## nitrogen outdiffusion at the molybdenum (110) surface, θ_N = 1.8 nm⁻², IS: lowest subsurface minimum at depth ≤ 2.15 Å, FS: lowest on-surface minimum
BEEF-vdW + harmonic transition-state theory on rescaled rev-vdW-DF2 geometries and vibrations results
log10 of the rate constant in s⁻¹ (200 °C): 10.3
log10 of the rate constant in s⁻¹ (300 °C): 10.8
log10 of the rate constant in s⁻¹ (400 °C): 11.1

## hydrogen outdiffusion at the iridium (111) surface, the most weakly bound atom of an adsorbed layer of 15.5 H atoms/nm² (9 per cell), with the others left on the surface, from its most stable site 2.15 to 4.3 Å deep to that up to 2.15 Å deep, no tunneling
r2SCAN+rVV10 + harmonic transition-state theory on rescaled rev-vdW-DF2 geometries and vibrations results
remark: not checked against measurements
log10 of the rate constant in s⁻¹ (200 °C): 8.4
log10 of the rate constant in s⁻¹ (300 °C): 9.1
log10 of the rate constant in s⁻¹ (400 °C): 9.5

## organosilicate glass (SiCOH) with two methyl groups to three Si (modelled as Si27C18O45H54), reaction Si-CH3 + NH3 → Si-NH2 + CH4 of one molecule with one Si-CH3 bond, at one 1.83 Å bond picked as typical, with the attacked Si bonded to 3 O and 1 C, and the leaving C to 3 H and 1 Si at angles of 108°, 111° and 113° to the bond
transition-state theory on r2SCAN+rVV10 results
remark: not checked against measurements; the glass is a bond-switching model; may be several orders of magnitude too high; no tunnelling or back reaction
log10 of the rate constant in s⁻¹ (once the molecule is beside the bond, 25 °C): -28.9
log10 of the rate per bond in s⁻¹ (in equilibrium with the gas at 1 bar, 25 °C): -31.9

## inward diffusion of H at the Rh(111) surface, the most weakly bound atom of an adsorbed layer of 10.6 H atoms/nm² (6 per cell), with the others left on the surface, from its most stable site up to 2.15 Å deep to that 2.15 to 4.3 Å deep, no tunneling
r2SCAN+rVV10 + harmonic transition-state theory on rescaled rev-vdW-DF2 geometries and vibrations results
remark: not checked against measurements; the slab may have a lower magnetic state
log10 of the rate constant in s⁻¹ (200 °C): 6.6
log10 of the rate constant in s⁻¹ (300 °C): 7.7
log10 of the rate constant in s⁻¹ (400 °C): 8.5

## gas-phase reaction Al(C2H5)Cl2 → AlHCl2 + C2H4
transition-state theory on r2SCAN-D4//PBE0-D3(BJ) with Lindemann falloff results
remark: the same calculation in ωB97M-V missed its lab check on main-group rates
log10 of the rate constant in s⁻¹ (300 °C, in 100 Pa of N2): -0.4

## nitrogen outdiffusion at the ruthenium (0001) surface, 6 N* per cell, areal density 10.5 nm⁻², weakest-binding N emerging from its minimum-energy site ≤ 2.15 Å deep to its minimum-energy surface site, other N* staying adsorbed
BEEF-vdW + harmonic transition-state theory on rescaled rev-vdW-DF2 geometries and vibrations results
remark: not checked against measurements
log10 of the rate constant in s⁻¹ (200 °C): 0.1
log10 of the rate constant in s⁻¹ (300 °C): 2.4
log10 of the rate constant in s⁻¹ (400 °C): 4.0

## the gas-phase reaction SiF(CH3)3 → Si(CH2)(CH3)2 + HF
transition-state theory on CCSD(T)//PBE0-D3(BJ) with Lindemann falloff results
remark: the same calculation in ωB97M-V missed its lab check on main-group rates; the saddle lies below the separated products
log10 of the rate constant in s⁻¹ (300 °C, in 100 Pa of N2): -18.1

## borophosphosilicate glass (Si28B6P4O75, B:P:Si = 3:2:14), reaction P-O + NH3 → P-NH2 + H-O of one molecule with one P-O bond, cleavage of one 1.56 Å bond chosen for a low-lying transition state, between an attacked P bonded to 4 O and a leaving O bonded to 1 B and 1 P with a bond angle of 110°
transition-state theory on r2SCAN+rVV10 results
remark: not checked against measurements; the glass is a bond-switching model; other bonds change too; may be several orders of magnitude too high; the highest of 2 saddles; no tunnelling or back reaction
log10 of the rate constant in s⁻¹ (once the molecule is beside the bond, 25 °C): -5.4

## amorphous SiOCN with 11% H (modelled as Si40O40N18C10H14), reaction Si-O + H2O → Si-OH + H-O of one molecule with one Si-O bond, at one 1.63 Å bond picked as typical, with the attacked Si bonded to 2 O, 1 N and 1 C, and the leaving O to 2 Si at an angle of 126° to the bond
transition-state theory on r2SCAN+rVV10 results
remark: not checked against measurements; the glass is a bond-switching model; may be several orders of magnitude too high; the attacked bond doesn't fully break; no tunnelling or back reaction
log10 of the rate constant in s⁻¹ (once the molecule is beside the bond, 25 °C): -21.3
log10 of the rate per bond in s⁻¹ (in equilibrium with the gas at 1 bar, 25 °C): -21.3

## C diffusion into the Nb(110) surface, 1.6 × 10¹⁴ C atoms/cm², migration from the most favorable site no deeper than 2.15 Å to the most favorable one 2.15–4.3 Å deep
BEEF-vdW + harmonic transition-state theory on rescaled rev-vdW-DF2 geometries and vibrations results
log10 of the rate constant in s⁻¹ (200 °C): -4.5
log10 of the rate constant in s⁻¹ (300 °C): -1.5
log10 of the rate constant in s⁻¹ (400 °C): 0.7

## outward diffusion of H at the Si-terminated MnP-type RhSi(011) surface, axes b < a < c, 1.3 H atoms/nm², from its most stable site 2.15 to 4.3 Å deep to that up to 2.15 Å deep, no tunneling
BEEF-vdW + harmonic transition-state theory on rescaled rev-vdW-DF2 geometries and vibrations results
remark: not checked against measurements
log10 of the rate constant in s⁻¹ (200 °C): 8.6
log10 of the rate constant in s⁻¹ (300 °C): 9.4
log10 of the rate constant in s⁻¹ (400 °C): 9.9

## inward diffusion of B at the ferromagnetic Co(0001) surface, 2.1 × 10¹⁴ B atoms/cm², migration from the most favorable site no deeper than 2.15 Å to the most favorable one 2.15–4.3 Å deep
r2SCAN+rVV10 + harmonic transition-state theory on rescaled rev-vdW-DF2 geometries and vibrations results
remark: not checked against measurements; a lower route may have been missed
log10 of the rate constant in s⁻¹ (200 °C): -8.7
log10 of the rate constant in s⁻¹ (300 °C): -4.9
log10 of the rate constant in s⁻¹ (400 °C): -2.3